| Compound | Space group | System | Theory | Remark | Result | measured |
|---|---|---|---|---|---|---|
| Sn<sub>2</sub>TiSe<sub>6</sub> | R-3 | Li<sub>i</sub><sup>0</sup> center, 36-atom cell | optB88-vdW | - | electronic density of states near the Fermi level (within about 0.4 eV) 0.411 states/eV per atom | - |
| θ-CuAl<sub>2</sub>(101) slab | I4/mcm | 3.8 Å film | WC | - | electronic density of states near the Fermi level (within about 0.2 eV) 0.524 states/eV per atom | - |
| SnIn<sub>4</sub> | C2/m | - | DFT-PBE | - | theoretical band gap 0.00 eV | - |
| FeC<sub>2</sub>N<sub>2</sub>S<sub>2</sub> | C2/m | 2D sheet, 2 layers | DFT-PBEsol | - | workfunction 5.06 eV | - |
| TiZr<sub>2</sub>HfO<sub>8</sub> | I-4 | - | DFT-PBEsol | doubtful: the cell and its end members may not have kept one structure | formation energy referenced to the I-42m phases of HfZr<sub>3</sub>O<sub>8</sub> and HfTi<sub>3</sub>O<sub>8</sub> -20.48 meV per atom | - |
| alpha-GaLiO<sub>2</sub>(11-20) slab | - | 5.8 Å film | DFT-PBE | doubtful: it includes the strain energy of another functional's geometry | E<sub>surf</sub> 1.42 J/m² | - |
| wurtzite BeTe(11-20) slab | - | 8.0 Å film | DFT-HSE06 | - | theoretical band gap 3.22 eV | bulk BeTe (F-43m): band gap 2.8 eV (indirect) |
| ZrHO | F-43m | - | DFT-PBE | - | formation energy referenced to the Fm-3m phases of ZrH<sub>2</sub> and ZrO<sub>2</sub> 220.0 meV per atom | - |
| Al<sub>2</sub>CS | R3m | - | DFT-PBE | - | effective mass of electrons 0.33 m₀ | - |
| AlGaInP<sub>3</sub>(11-20) slab | P3m1 | 7.9 Å film | HSE06@PBE | - | theoretical band gap 2.02 eV | - |
| SnSi<sub>2</sub>Ge<sub>3</sub>(11-20) slab | P3m1 | 8.1 Å film, hydrogen-capped | DFT-PBEsol | - | nucleus-to-nucleus film thickness excluding hydrogen atoms 6.452 Å; closest contact distance among atoms other than hydrogen 2.391 Å | - |
| CdZnC<sub>2</sub>O<sub>6</sub> | R-3 | - | DFT (LDA) | - | V/N 10.0 Å³ per atom | - |
| PdCo2Si6 | P-3m1 | (10-11) surface, 6.2 Å film | DFT (LDA) | - | theoretical band gap 0.00 eV | - |
| MgZn7O8 | Pm | neutral O vacancy (site 3 of 8), 32-atom cell, from the pure elements | MACE-MPA-0 (machine-learned potential) | - | formation enthalpy 4.32 eV | - |
| beta-NaS | - | S<sub>i</sub><sup>0</sup> center, under +1% of biaxial strain in the (0001) plane, 32-atom cell, Na-rich | DFT-PBEsol | - | formation enthalpy 2.24 eV | - |
| 3C-SiC | F-43m | - | DFT-PBEsol | - | a 13.07 Å | a = 4.36 Å (β, cubic, 300 K) |
| In4AlPAs4 | Cm | neutral In vacancy (site 1 of 4), 30-atom cell, from the pure elements | LAK | doubtful: it includes the strain energy of another functional's geometry | formation enthalpy 4.08 eV | - |
| Sn<sub>2</sub>Ge<sub>2</sub>SSe<sub>3</sub> | Pm | - | rev-vdW-DF2 | - | harmonic mean of the directional hole effective masses 0.263 m₀ | - |
| NiAs-type NiBi | P6<sub>3</sub>/mmc | - | DFT-PBEsol | - | V/N 18.9 Å³ per atom | - |
| Ti3AlN4 | P3m1 | - | DFT-PBE | doubtful: it includes the strain energy of another functional's geometry | formation enthalpy -1.29 eV/atom | - |
| Zr<sub>3</sub>HfO<sub>8</sub> | Pmm2 | - | DFT-HSE06 | - | theoretical largest energy gap near the Fermi level 5.781 eV; theoretical ε(lowest unoccupied) − ε(highest occupied) 5.781 eV | - |
| Si3Ge5 | P-43m | - | Tersoff (force field) | - | compression modulus 84 GPa | - |
| CsCl-type ZnTi(110) slab | - | 8.8 Å film | DFT-PBEsol | - | workfunction 4.67 eV | - |
| SnCdPAs(11-20) slab | R3m | 6.4 Å film | DFT-PBEsol | - | workfunction 5.06 eV | - |